At the r2SCAN level, Mg₂P₄SiSn (space group #82) shows an energy of formation of -0.47 eV/atom.
At the AM05 level, Ge₃Ni₂RhSc₃ (space group #38) (remark: doubtful: it includes the strain energy of another functional's geometry) shows an energy of formation of -0.89 eV/atom.